DFT results

Compound & Symmetry & Theory & Result \\
\hline
Cd$_{3}$Al$_{2}$Si$_{3}$O$_{12}$ & Ia$\bar{3}$d & DFT-r2SCAN & square root of the per-axis mean-square displacement (MSD) of Cd at 0 K 0.036 Å; square root of the per-axis mean-square displacement (MSD) of Al at 0 K 0.043 Å; square root of the per-axis mean-square displacement (MSD) of Si at 0 K 0.039 Å; square root of the per-axis mean-square displacement (MSD) of O at 0 K 0.052 Å \\
B1 sodium fluoride & - & DFT-r2SCAN & square root of the per-axis mean-square displacement (MSD) of Na at 0 K 0.061 Å; square root of the per-axis mean-square displacement (MSD) of F at 0 K 0.064 Å \\